Computed values

Ru(0001)-p(2×2)-O (θ = 1/4, hcp sites), C atom (bonded to 3 H and C; C-C 1.53 Å) of intact adsorbed SiMe3(NEt2), surface coverage 0.99 nm⁻² / PBEsol ΔSCF on r²SCAN+rVV10 geometries (remark: not checked against measurements) / core-level C 1s binding-energy shift (relative to C bonded to 3 H and C in gaseous SiMe3(NEt2), after adding the adsorbate-free surface's work function) -0.77 eV
(1̄11)-oriented monoclinic HfO₂ after surface hydroxylation (2.3 × 10¹⁴ terminal and 2.3 × 10¹⁴ bridging OH groups/cm²), C atom (in C4H12NSi; bonded to 3 H and N; one of 2 alike) of the adsorbed product of the step O-H* + SiMe2(NMe2)2 → O-SiMe2(NMe2)* + HNMe2, surface coverage 0.76 nm⁻² / HSE06 ΔSCF on r²SCAN+rVV10 geometries (remark: not checked against measurements; the product may have lower forms) / C 1s BE shift referenced to C attached to 3 H and one N in BDMADMS vapor -0.49 eV
a-SiO₂ (4.1 Si-CH₃/nm²), C atom (in a molecule with no bond to the surface; bonded to 2 C and Si) of intact adsorbed SiPh(OMe)3, surface coverage 0.69 nm⁻² / HSE06 ΔSCF on r²SCAN+rVV10 geometries (remark: not checked against measurements; one small patch, and a learned potential made the glass) / core-level C 1s binding-energy shift (relative to C bonded to 2 C and Si in gaseous SiPh(OMe)3) -0.91 eV
Mo(110), with half a layer of O in threefold hollows (2×1), C atom (bonded to 3 H and C; 2.9 Å above the adsorbate-free surface's top heavy atom) of intact adsorbed AlEt3, coverage 0.89 per nm² / r²SCAN ΔSCF on r²SCAN+rVV10 geometries (remark: not checked against measurements; at best metastable, as a reacted form is lower) / core-level C 1s binding-energy shift (relative to C bonded to 3 H and C in gaseous AlEt3, after adding the adsorbate-free surface's work function) -1.03 eV / initial-state part of the C 1s shift (relative to C bonded to 3 H and C in gaseous AlEt3, after adding the adsorbate-free surface's work function) 0.57 eV / final-state (screening) part of the C 1s shift (relative to C bonded to 3 H and C in gaseous AlEt3, after adding the adsorbate-free surface's work function) -1.60 eV
hydroxylated α-Al2O3(0001), with 15.3 bridging OH per nm², C atom (in C2H5Zn; bonded to 3 H and C) of the adsorbed product of the step O-H* + ZnEt2 → O-ZnEt* + C2H6, coverage 0.73 per nm² / r²SCAN ΔSCF on r²SCAN+rVV10 geometries (remark: not checked against measurements; the product may have lower forms) / core-level C 1s binding-energy shift (relative to C bonded to 3 H and C in gaseous ZnEt2) -1.38 eV / initial-state part of the C 1s shift (relative to C bonded to 3 H and C in gaseous ZnEt2) -0.55 eV / final-state (screening) part of the C 1s shift (relative to C bonded to 3 H and C in gaseous ZnEt2) -0.83 eV
Si(100)-(2×1) with the dangling bond of every dimer atom saturated by one H, C atom (in C2HF3O2; bonded to 3 F and C) of reacted CF3COOH (inserted into a surface Si-Si bond), surface coverage 0.85 nm⁻² / r²SCAN ΔSCF on r²SCAN+rVV10 geometries (remark: not checked against measurements; other products may be lower; less sure, as electrons probably drifted into a level that the hole pulls down) / C 1s binding energy shift relative to C bonded to 3 F and C in gas-phase CF₃COOH -2.35 eV / relaxation contribution to the C 1s chemical shift, referenced to carbon bonded to 3 F and one C in the free CF₃COOH molecule -1.82 eV
bare Ir(111) surface, C atom (bonded to 3 H and Pt; C-Pt 2.05 Å) of intact adsorbed Pt(MeCp)Me3, surface coverage 0.98 nm⁻² / r²SCAN ΔSCF on r²SCAN+rVV10 geometries (remark: not checked against measurements; a charge-transfer final state, so the main line may lie higher) / C 1s binding energy shift relative to C bonded to 3 H and Pt in gas-phase MeCpPtMe3, with the work function of the adsorbate-free surface added 0.34 eV / final-state (screening) part of the C 1s shift (relative to C bonded to 3 H and Pt in gaseous Pt(MeCp)Me3, after adding the adsorbate-free surface's work function) -1.87 eV
bare W(110) surface, C atom (bonded to H and 2 C, and to W of the surface) of intact adsorbed acetylacetone (enol), surface coverage 0.88 nm⁻² / PBEsol ΔSCF on r²SCAN+rVV10 geometries (remark: not checked against measurements) / core-level C 1s binding-energy shift (relative to C bonded to H and 2 C in gaseous Hacac, after adding the adsorbate-free surface's work function) -1.10 eV